First-principles data

atomic Cl on the Co/Si-terminated CoSi2(110) surface, 1.2 Cl atoms/nm², most stable site by rev-vdW-DF2 -> vibrational frequency of Cl in the fixed host (lowest of three modes) 107 cm⁻¹, vibrational frequency of Cl in the fixed host (middle of three modes) 123 cm⁻¹, vibrational frequency of Cl in the fixed host (highest of three modes) 249 cm⁻¹
monoclinic ZrO2 (P21/c), Cl on O's site next to Sc on Zr's site, in its lowest form at each charge by HSE06 (remark: its two charges lie on unlike sites or axes; not checked against measurements) -> transition level above the valence band top at a hydrostatic volume change of -1.5% (+2/0) 0.912 eV, transition level above the valence band top at a hydrostatic volume change of +1.5% (+2/0) 0.926 eV, transition level above the valence band top at +2% biaxial strain in the (001) plane (+2/0) 0.882 eV, transition level above the valence band top at -1% strain under uniaxial stress along [100] (+2/0) 0.931 eV, transition level above the valence band top at +1% strain under uniaxial stress along [100] (+2/0) 0.915 eV
β-Ga<sub>2</sub>O<sub>3</sub> (No. 12), Ca–In defect pair (Ca<sub>Ga</sub>–In<sub>Ga</sub>), charge +1, spin 1, on the Ga site with 6 O at a mean 2.00 Å and the Ga site with 6 O at a mean 2.00 Å, about C1 symmetry, nucleus: Ga with 4 O at 1.80 to 1.91 Å, 1.91 Å from the atom with the most spin by r²SCAN on HSE06 geometries (remark: the isotropic part lacks core polarization; in a test radical the isotropic part was over 25% off the all-electron value) -> isotropic ⁶⁹Ga hyperfine coupling a -38.7 MHz, axial ⁶⁹Ga hyperfine coupling b (A∥ = a + 2b) 0.80 MHz
Ti(CH<sub>3</sub>CH(CH<sub>3</sub>)O)4* → Ti(CH<sub>3</sub>CH(CH<sub>3</sub>)O)3* + CH<sub>3</sub>CH(CH<sub>3</sub>)O* over Si-terminated C54 TiSi<sub>2</sub>(111) at 13.2 preadsorbed H per nm², 1.82 nm² cell by r²SCAN+rVV10//rev-vdW-DF2 (remark: the same calculation in rev-vdW-DF2 missed its lab check on clean surfaces' barriers; the layer has a lower arrangement that the search missed; the saddle has no imaginary mode on a rigid slab; the surface itself rearranges; the search may have missed a lower arrangement of the layer; may include a further rebuilding of the surface; any barrier to entering the layer is left out) -> energy of the transition state relative to the gas-phase reactant -0.41 eV
amorphous indium gallium oxide with an atomic In:Ga ratio of 1:1, Ga atom (bonded to 5 O; 3.76 Å from the defect) at an O vacancy holding one H (charge -1; as H on metal; the missing O was bonded to 3 In and 1 Ga; nearest metals Ga at 1.5 Å, In at 2.4 Å, In at 2.4 Å, In at 2.5 Å and Ga at 3.6 Å) by HSE06 on r²SCAN geometries (remark: such values missed their lab check; a learned potential made the glass; it may ionize in a larger cell; metals trap two of the electrons, and in HSE06 such forms are almost never as stable as charge +1) -> quadrupole coupling C_Q of ⁷¹Ga -21.4 MHz
substitutional F on the O site in amorphous In-Ga-O (In:Ga = 3:1), at an O site originally bonded to Ga at 1.89 Å, Ga at 1.98 Å, In at 2.15 Å, In at 2.45 Å, Fermi level at the conduction band minimum, against ½F2 and ½O2 by HSE06 (remark: a learned potential made the glass; not checked against measurements; one site in one model; includes a lasting rearrangement of the glass) -> formation energy (charge +1) -1.17 eV
loss of H⁺ and H<sub>2</sub>O from [Ba(HO<sub>2</sub>)(H<sub>2</sub>O)<sub>8</sub>]⁺ to give [Ba(HO<sub>2</sub>)(OH)(H<sub>2</sub>O)<sub>6</sub>] in water, ligand, in any protonation state: peroxide by LC-ωPBE-D3(BJ)/SMD//B3LYP-D4 with no outer waters and a literature proton hydration energy (remark: the same calculation in ωB97M-V/SMD missed its lab check; the method's mean absolute error on like measurements is 4.1 log units) -> pKa at 25 °C 18.7
amorphous indium zinc oxide with an atomic In:Zn ratio of 1:2, In atom (bonded to 6 O; 3.29 Å from the defect) at an O vacancy holding one H (charge +1; as H on metal; the missing O was bonded to 2 In and 2 Zn; nearest metals Zn at 1.9 Å, In at 2.0 Å, Zn at 2.3 Å, In at 2.4 Å and Zn at 3.3 Å) by r²SCAN (remark: such values missed their lab check, which had only other elements; a learned potential made the glass) -> quadrupole coupling C_Q of ¹¹⁵In 141 MHz, field-gradient asymmetry η 0.45
β-Si<sub>3</sub>N<sub>4</sub> (No. 176), Al–Si defect pair (Al<sub>Si</sub>–Si<sub>N</sub>), on the N site with 3 Si neighbours at a mean 1.73 Å, net spin 0 μB at charge 0 and 1 μB at charge -1, in a metastable form at charge -1 by HISS (remark: one charge is never the lowest (negative U); the pair isn't bound at some charges; such values missed their lab check) -> relaxation energy (charge 0, from the geometry of charge -1) 1.29 eV, Huang Rhys factor (charge 0, from the geometry of charge -1) 22, effective phonon energy (charge 0, along the 0/-1 configuration coordinate) 52 meV, relaxation energy (charge -1, from the geometry of charge 0) 1.52 eV, Huang Rhys factor (charge -1, from the geometry of charge 0) 45, effective phonon energy (charge -1, along the 0/-1 configuration coordinate) 31 meV
a free-standing (-111) film of 6 cation layers cut from monoclinic (P21/c) ZrO2, bare, doped with 1 Hf for Zr per 44 Å² cell, dopants in the second cation layer by LDA on r²SCAN+rVV10 geometries (remark: not checked against measurements) -> solution energy (taking up monoclinic HfO2 and giving off monoclinic ZrO2) 0.009 eV per Hf, change on doping in the vacuum-level step (face near the dopants minus far face) 0.02 eV
SiO<sub>2</sub>/4H-SiC structure with polar interfaces, C atom (bonded to 4 Si at 1.90 to 2.03 Å; 1.2 Å from the defect's centre; 0.5 Å into the 4H-SiC from the interface at the C face (000-1) of 4H-SiC) at an O vacancy (charge 0; 0.7 Å into the amorphous SiO2 from the interface at the C face (000-1) of 4H-SiC) in a stack by HSE06 (remark: one small model of the interface) -> intrinsic-atomic-orbital (IAO) charge of C (ground state) -1.04 e
HfSiO4 (I41/amd), vacancy of O next to a vacancy of O, charge +2, atom: O with 1 Si at 1.66 Å and 2 Hf at 2.09 to 2.27 Å, 2.4 Å from the defect by PBEsol ΔSCF on r²SCAN geometries (remark: such values missed their lab check) -> core-level O 1s binding-energy shift (relative to the perfect crystal) 0.89 eV
Al(CH<sub>3</sub>)<sub>3</sub>* → Al(CH<sub>3</sub>)<sub>2</sub>* + CH<sub>3</sub>* on N(CH<sub>3</sub>)<sub>2</sub>-precovered (4.3 nm⁻²) Al/Sc-terminated Al<sub>3</sub>Sc(111), 1.16 nm² cell by optB88-vdW//rev-vdW-DF2 (remark: the same calculation in rev-vdW-DF2 missed its lab check on clean surfaces' barriers; the saddle has no imaginary mode on a rigid slab; the layer rearranges into a higher form than its reference, and a lower one may exist; the barrier may be too low, as DFT didn't follow the whole path; it binds differently on the clean surface) -> energy of the transition state less that on the clean surface, both relative to the gas 1.11 eV
As<sub>2</sub>Se<sub>3</sub> in non-crystalline form, reaction As-Se + HCl → As-Cl + H-Se of one molecule with one As-Se bond, at one 2.43 Å bond picked for a low transition state and for a low product, with the attacked As bonded to 3 Se, and the leaving Se to 2 As at an angle of 88° to the bond by transition-state theory on r²SCAN+rVV10 (remark: not checked against measurements; a learned potential made the glass; may be several orders of magnitude too high; the highest of 2 saddles; a higher saddle may lie on the way; no tunnelling or back reaction) -> log10 of the rate constant in s⁻¹ (once the molecule is beside the bond, 25 °C) 4.9, log10 of the rate per bond in s⁻¹ (in equilibrium with the gas at 1 bar, 25 °C) -1.4
zinc-blende SiC (3C, F-43m) with 3.12% Mn substitution on the C sublattice (1.5×10²¹ dopants/cm³), periodic array of neutral dopants, at the undoped r2SCAN lattice, site symmetry m, no spin-orbit coupling by r²SCAN (remark: not checked against measurements; another form is close in energy, and other methods may prefer it; the valence band edge is ill-defined) -> calculated mean energy of the third-lowest minority-spin impurity band in the gap (above the valence band edge) 1.47 eV, calculated bottom of the third-lowest minority-spin impurity band in the gap (above the valence band edge) 1.34 eV, calculated top of the third-lowest minority-spin impurity band in the gap (above the valence band edge) 1.59 eV, filling of the third-lowest minority-spin impurity band in the gap 100 %, share on Mn of the third-lowest minority-spin impurity band in the gap 66 %, share on Mn's neighbors of the third-lowest minority-spin impurity band in the gap 8.0 %
SiO<sub>2</sub>/Si<sub>0.5</sub>Ge<sub>0.5</sub>(001) strained to Si, Si atom (bonded to 3 O at 1.62 to 1.65 Å and 1 Si at 2.56 Å; 1.3 Å from the defect's centre; 1.7 Å into the amorphous SiO2 from the interface) at an O vacancy (charge 0; 2.2 Å into the amorphous SiO2 from the interface) in a stack by r²SCAN ΔSCF on HSE06 geometries (remark: atoms' shifts narrowly missed their lab check; one small model of the interface; the alloy is an ordered stand-in; the frozen core made Si's shifts 12% too large in test molecules) -> core-level Si 2p binding-energy shift (relative to the same atom without the defect) -0.60 eV
amorphous In-Zn oxide (In:Zn = 2:1), O atom (bonded to 4 In; 2.72 Å from the defect) at interstitial H (charge +1; as a hydroxyl; nearest metals In at 2.6 Å, In at 2.6 Å, In at 2.9 Å, In at 3.4 Å and In at 3.5 Å) by r²SCAN (remark: not checked against measurements; a learned potential made the glass; without the cell's charged background, about 0.2 eV higher per unit of positive charge; with the core hole its sign may differ) -> initial-state O 1s binding-energy shift (relative to its element's mean in the defect-free film) 0.22 eV, initial-state O 1s binding-energy shift (relative to the same atom without the defect) -0.01 eV
α-cristobalite SiO<sub>2</sub>(101) surface with 4.9 single silanol groups per nm², band of the bend of OH bonded to Si (mixed with the Si-O stretch of OH bonded to Si; motion of the slab's own bonds; one mode per cell) at the reacting site before the step O-H* + Hf(MeCp)2Me(OMe) → O-Hf(MeCp)2(OMe)* + CH4, 1.6 nm² cell by r²SCAN+rVV10 (remark: not checked against measurements) -> infrared intensity (per cell, field normal to the surface) 2.2 km/mol
Ti<sub>5</sub>Si<sub>3</sub> (No. 193), B trapped at a vacancy of Si by RPBE on rescaled r²SCAN geometries (remark: not checked against measurements) -> log10 of the vacancies per host atom needed to trap half of the B (100 °C) -22.2, log10 of the vacancies per host atom needed to trap half of the B (400 °C) -12.9, log10 of the vacancies per host atom needed to trap half of the B (800 °C) -8.6
AlN(10-10), with one F on each top Al and one H on each top N, Hf atom (bonded to 4 N, and to 2 F of the surface) of intact adsorbed Hf(NMe2)4, coverage 1.08 per nm² by r²SCAN ΔSCF on r²SCAN+rVV10 geometries (remark: its lab check passed, but had no case like this; its calibration, in a metal, may not carry over; less sure for a transition metal in a compound) -> core-level Hf 4f7/2 binding energy (from the vacuum level of the adsorbate-free surface, calibrated to one measured line) 21.58 eV
Pt<sub>2</sub>Si (No. 139), free-standing 1.29 nm thick (001) film, 9 atomic layers, both faces Si-terminated, 300 K, current along [110] by PBEsol + non-self-consistent spin-orbit coupling on rescaled r²SCAN geometries (remark: not checked against measurements) -> ballistic conductance per width (Fermi level shifted by -0.2 eV) 7.33 G₀/nm, ballistic conductance per width (Fermi level shifted by -0.1 eV) 6.89 G₀/nm, ballistic conductance per width (Fermi level shifted by +0.1 eV) 6.55 G₀/nm, ballistic conductance per width (Fermi level shifted by +0.2 eV) 6.75 G₀/nm
ZrSi<sub>2</sub> (No. 63), neutral vacant Zr site by optB86b-vdW on r²SCAN geometries (remark: not checked against measurements) -> formation energy (against bulk Zr) 3.44 eV
W(CO)<sub>4</sub>* → W(CO)<sub>3</sub>* + CO* on W(110) by harmonic transition-state theory on r²SCAN+rVV10//rev-vdW-DF2 (remark: the same calculation in rev-vdW-DF2 missed its lab check on barriers; a ligand is bound by another atom than usual) -> log10 of the forward rate constant in s⁻¹ (200 °C) 2.6, log10 of the forward rate constant in s⁻¹ (300 °C) 4.6, log10 of the forward rate constant in s⁻¹ (400 °C) 6.1
Ti(0001) with 0.8 Cl/nm² on the terrace, etch step *TiCl3 + *Cl → TiCl4(g) (the Ti is an adatom, and takes Cl from the terrace), 1.19 nm² cell by r²SCAN+rVV10 (remark: not checked against measurements; r2SCAN+rVV10's magnetism here may be an artefact) -> reaction energy (to the separated products) 5.58 eV, reaction energy (to the adsorbed product in its lowest form found) 0.33 eV, desorption energy of the gaseous product (from its lowest adsorbed form found) 5.25 eV